Simulation summary

Within r²SCAN+rVV10, wurtzite AlN alloyed with Ca and Ti at 12.5% and 12.5% of the cation sites, respectively (stress-free, one quasi-random Al36Ca6Ti6N48 cell, single domain) (remark: this method missed its lab check) is found to have a piezoelectric strain constant d33 of 9.5 pm/V, a piezoelectric strain constant d31 of -3.6 pm/V, a piezoelectric strain constant d15 of -3.0 pm/V and an effective thin-film piezoelectric constant d33,f, clamped in plane, along c of 6.31 pm/V.
Within HSE06, Co_Si in 4H-SiC (on the hexagonal site of Si, net spin 4 μB at charge -1 and 3 μB at charge -2) (remark: the spin is unsure; such energies were too low in their lab check) is found to have an Eem for electron capture at q = -1 (vertical, if radiative) of 1.02 eV, a vertical electron photoionization energy of the defect in charge state -2 of 1.55 eV, an Eem for hole capture at q = -2 (vertical, if radiative) of 1.59 eV and an E_abs for hole photoemission to the valence band from q = -1 (vertical) of 2.12 eV.
Within detailed balance with unit sticking on r²SCAN+rVV10//rev-vdW-DF2, C2H6 adsorbed on Al/Rh-terminated RhAl(110) (remark: the same calculation in rev-vdW-DF2 missed its lab check on binding energies) is found to have a lg(k_des/s⁻¹) at T = 200 °C of 11.2, a lg(k_des/s⁻¹) at T = 300 °C of 11.6 and a lg(k_des/s⁻¹) at T = 400 °C of 11.9.
Within harmonic transition-state theory on r²SCAN+rVV10//rev-vdW-DF2, decomposition of adsorbed CH3NH to adsorbed CH3 and adsorbed NH on Ni/Si-terminated NiSi(111) (remark: the same calculation in rev-vdW-DF2 missed its lab check on barriers) is found to have a lg(k_fwd/s⁻¹) at 200 °C of -8.9, a lg(k_fwd/s⁻¹) at 300 °C of -5.1, a lg(k_fwd/s⁻¹) at 400 °C of -2.5 and a log10 of the backward rate constant in site⁻¹ s⁻¹ at 300 °C and unit coverages of -14.7.
Within RPBE//r²SCAN+rVV10, the removal of one surface atom as ZrCl4(g) on initially bare monoclinic ZrO2(-111), after replacing 6.8 O per nm² by 2 Cl each (1.33 nm² cell) (remark: not checked against measurements; a rebuilt layer, which a real surface needn't reach; an upper bound) is found to have an E_removal (easiest site found, any ligands from the surface) of -0.34 eV.
Within PBEsol, Hf0.5Zr0.5O2:Ca (Pca2₁, 3.12% cation-site substitution, 1.56% of O sites vacant for charge balance) ((001) film at -2% biaxial strain, one quasi-random Zr16Hf15CaO63 cell, lowest unconstrained path found for polarization reversal in 32 formula units) (remark: not checked against measurements; the path passes a structure below both polar states) is found to have a ferroelectric switching barrier of 27.5 meV per formula unit.
Within RPBE//rev-vdW-DF2, the reaction Al(dmap)Cl* → Al(dmap)* + Cl* on Al/Ni-terminated NiAl(110) (dmap: 1-dimethylamino-2-propoxide) (remark: the top lies below the separated reactants or products) is found to have a barrier height from the adsorbed reactant to the transition state of 0.68 eV.
a Pca2_1 HfO2 (111) slab in vacuum (5 cation layers) (polar axis c, with 1 × (O²⁻ added on the positive face and O²⁻ taken off on the negative face) per 45 Å² cell) was studied in one-shot HSE06 on r²SCAN+rVV10 orbitals and geometries (remark: not checked against measurements; includes the effect of the field from its faces' net charge), where its slab energy in excess of the bulk crystal divided by the total area of both surfaces equals 1.523 J m-2, its energy with respect to the bulk monoclinic (P21/c) phase equals 498.7 meV per cation and its energy of the modified slab minus that of the bare slab, per pair of charges added to the faces equals 0.930 eV.
the third intermediate in the aqueous cleavage of the Si-N bond of SiH(NH2)2-NHSiH3 (a cluster model of hydrogen-rich nitride or polysilazane) by acid hydrolysis with H3O⁺ (3 further explicit waters, etchant at 1 mol/L, associative path; at this point: adduct) was studied in ωB97M-V/SMD//B3LYP-D4, where its Wiberg bond index of the Si–N bond to the leaving group equals 0.75, its q_IAO(central Si) equals 1.53 e, its IAO partial charge of the leaving nitrogen atom equals -1.18 e and its Wiberg index of the Si–O bond just formed equals 0.77.
Ir1 Lu1 Si1 [Pnma, no. 62] (r2SCAN structure, axes b < a < c) was studied in r2SCAN, where its G/A (ballistic) across (111) equals 0.254 ×10¹⁵ S/m².
Within r²SCAN+rVV10//rev-vdW-DF2, Hdmap adsorbed on Si-terminated NiSi2(111) (Hdmap: 1-dimethylamino-2-propanol) (remark: the same calculation in rev-vdW-DF2 missed its lab check on binding energies) is found to have a G_ads (harmonic), 10 Pa, 200 °C of 0.17 eV, a G_ads (harmonic), 10 Pa, 300 °C of 0.45 eV and a G_ads (harmonic), 10 Pa, 400 °C of 0.72 eV.
An O atom (bonded to 4 In; 2.73 Å from the defect) at interstitial H (charge -1; as a hydroxyl; nearest metals Zn at 2.4 Å, Ga at 2.5 Å, In at 2.6 Å, In at 2.7 Å and In at 2.8 Å) in amorphous In-Ga-Zn oxide (In:Ga:Zn = 5:1:3) was studied in r2SCAN (remark: not checked against measurements; a learned potential made the glass; metals trap two of the electrons, and in HSE06 such forms are almost never as stable as charge +1; without the cell's charged background, about 0.2 eV higher per unit of positive charge; with the core hole its sign may differ), where its initial-state O 1s core-level shift (CLS) from the mean O binding energy in the defect-free film equals 0.10 eV and its O 1s binding energy shift in the initial-state approximation, relative to the same atom without the defect equals -0.14 eV.
the reaction 1/2 [RhCl3]2(g) + 1/2 B2H6(g) → Rh(s) + BCl3(g) + 3/2 H2(g) was studied in ωB97M(2) with measured sublimation enthalpies (remark: the same calculation in ωB97M-V missed its lab check), where its ΔH(298 K) of reaction equals -3.69 eV.
Within ωB97M-V//ωB97X-D3(BJ), gaseous FeCpEt(CO)⁻ (rearranged, anion of: carbonyl(cyclopentadienyl)(ethyl)iron) is found to have a GS spin multiplicity of 2.
Within optB88-vdW//r²SCAN+rVV10, tetrakis(dimethylamido)hafnium adsorbed on a full inhibitor layer of butylamine (bound by BuNH2 → C4H10N* + ½ H2; 6.1 per nm²), less one molecule per cell, on bare W(110) (1.48 nm² cell) (remark: not checked against measurements) is found to have a non-dissociative adsorption energy (negative if bound) of -0.83 eV.
Within r²SCAN+rVV10, polar orthorhombic (Pca21) ZrO2 with Ce on 12.5% of the cation sites ((001) film at -2% biaxial strain, one quasi-random Zr28Ce4O64 cell, single domain, axis 1 the long one and 3 along the polarization as counted from fluorite) (remark: not checked against measurements) is found to have a second-order elastic constant C11 of 411 GPa, a second-order elastic constant C22 of 384 GPa, a second-order elastic constant C33 of 404 GPa, a second-order elastic constant C23 of 152 GPa, a second-order elastic constant C13 of 144 GPa and a second-order elastic constant C12 of 189 GPa.
the product complex of the gas-phase protolysis Mo(CH2CHCH2)Cp(CO)2 + HCl → MoCpCl(CO)2 + CH3CHCH2 (singlet) was studied in ωB97X-D3(BJ), where its length of the Mo–C bond that is cleaved in the reaction equals 2.27 Å, its molybdenum-carbon bond order from Mayer analysis for the bond that the reaction breaks equals 1.34, its length of the H–Cl bond that is cleaved in the reaction equals 4.82 Å, its hydrogen-chlorine bond order from Mayer analysis for the bond that the reaction breaks equals 0.00, its Mo-Cl bond distance (bond that forms during the reaction) equals 2.48 Å and its Mayer bond order of the Mo–Cl bond formed in the reaction equals 0.90.
Within r²SCAN+rVV10, HCl on clean Ru(10-10) (coverage 1.09 per nm², reacted: split into Cl (on Ru) and H (on Ru), 1 Cl-H bond opened) (remark: this method missed its lab check) is found to have an E_ads for reactive adsorption from the gas phase (negative if exothermic) of -2.57 eV.
An O atom (bonded to 2 In, 1 Ga and 1 Zn; 3.23 Å from the defect) at an O vacancy (charge 0; the missing O was bonded to 1 In and 2 Ga; nearest metals Ga at 1.4 Å, In at 1.9 Å, Ga at 2.0 Å, In at 3.5 Å and In at 3.6 Å) in amorphous In-Ga-Zn oxide (In:Ga:Zn = 4:1:1) was studied in r2SCAN (remark: not checked against measurements; a learned potential made the glass; with the core hole its sign may differ), where its initial-state O 1s core-level shift (CLS) from the mean O binding energy in the defect-free film equals 0.59 eV and its O 1s binding energy shift in the initial-state approximation, relative to the same atom without the defect equals 0.20 eV.
the TaN(10-11) surface reaction NH2NH* → NHNH* + H* (ε phase, N-terminated slab) was studied in rev-vdW-DF2 (remark: not checked against measurements), where its reaction energy for separately adsorbed reactants and products equals -1.62 eV.
Within ωB97M-V/SMD//B3LYP-D4, the first intermediate in the aqueous cleavage of the Ge-O bond of Ge(OH)2F-OSiH3 (a cluster model of SiGe's oxide) by HF2⁻ (3 further explicit waters, etchant at 1 mol/L, associative path; at this point: adduct) is found to have a Wiberg bond index of the Ge–O bond to the leaving group of 0.70, a q_IAO(central Ge) of 1.80 e and an IAO partial charge of the leaving oxygen atom of -0.98 e.
the gas-phase electron-impact dissociative ionization SnCl3Br + e⁻ → Cl⁺ + SnCl2Br + 2e⁻ was studied in ωB97M-V//ωB97X-D3(BJ) (remark: not checked against measurements), where its thermodynamic energy threshold E_thr at 0 K equals 16.52 eV.
An O atom (bonded to 3 In and 1 Ga; 2.92 Å from the defect) at interstitial H (charge -1; as a hydroxyl; nearest metals Zn at 2.3 Å, In at 2.6 Å, In at 2.7 Å, In at 3.0 Å and In at 3.0 Å) in amorphous In-Ga-Zn-O (In:Ga:Zn = 2:1:1) was studied in HSE06 on r²SCAN geometries (remark: such values missed their lab check; a learned potential made the glass; it may ionize in a larger cell; metals trap two of the electrons, and in HSE06 such forms are almost never as stable as charge +1), where its ¹⁷O quadrupole coupling constant (C_Q) equals -2.32 MHz.
The reaction MoO2Cl2 → MoO2Cl* + Cl* at a full inhibitor layer of trimethylamine (bound by NMe3 → C3H8N* + ½ H2; 3.3 per nm²), less one molecule per cell, on bare Mo(110) (1.54 nm² cell, gas at 10 Pa) was studied in transition-state theory on r²SCAN+rVV10 (remark: not checked against measurements; an unconfirmed saddle; its electronic state is in doubt; the product can fall back, so it assumes a further step that takes 1 s; with estimated vibrations), where its log10 of the site-normalised net rate (s⁻¹) at 250 °C, parallel reactions not considered equals 3.9, its log10 of the site-normalised net rate (s⁻¹) at 400 °C, parallel reactions not considered equals 3.1 and its log10 of the site-normalised net rate (s⁻¹) at 550 °C, parallel reactions not considered equals 2.6.